hybrid DFT (HSE06) predicts that a P-for-Te substitution (P(Te)) (3-fold site) in rhombohedral Fe3 Te4 in R-3, No. 148 (1 out of 16) (remark: doubtful: the cells may be in different spin or electronic states, so their differences needn't come from the stated change) has a net spin moment of the cell of 31 μB and a largest spin moment on one atom of 3.133 μB.

HSE03 predicts that a Cr-for-Mo substitution (Cr(Mo)) in tetragonal Al4 Cu1 Mo1 in P4/mmm, No. 123 (1 out of 4) (remark: doubtful) has a net spin moment of the cell of 1.1 μB.

DFT (r2SCAN) gives a neutral Sn-on-Co antisite in CoZnSnO4 in Imma (28-atom cell) (remark: doubtful: the moment doesn't fit the electron count, so bands are partly filled on this k-mesh) a net spin moment of the cell of 7.761 μB and a largest spin moment on one atom of 2.460 μB.

DFT (PBEsol) gives a Mo-for-P substitution (Mo(P)) in chalcopyrite-type CuPN2 (with 25% molybdenum) a net spin moment of the cell of 0.910 μB.

r²SCAN+rVV10 predicts that a Bi-for-Mn substitution (Bi(Mn)) in quadruple perovskite CaCu3Mn4O12 (1 out of 8) (remark: doubtful: the moment doesn't fit the electron count, so bands are partly filled on this k-mesh) has a net spin moment of the cell of 27.88 μB and a largest spin moment on one atom of 2.927 μB.

r²SCAN+rVV10 predicts that a W-for-Ni substitution (W(Ni)) in 2H-BaNiO3 in P6_3/mmc, No. 194 (1 out of 6) has a net spin moment of the cell of 2 μB and a largest spin moment on one atom of 0.780 μB.

DFT (PBEsol) gives a neutral vacant U site (Va(U)) in orthorhombic Cs1 Te5 U1 Zr1 in Pmma, No. 51 (periodic cell with 32 atoms) (remark: doubtful) a net spin moment of the cell of 3.442 μB.

DFT (PBEsol) predicts that V substituting for U in Na4UO5 in I4/m (1 in 4) has a net spin moment of the cell of 1 μB and a largest spin moment on one atom of 0.226 μB.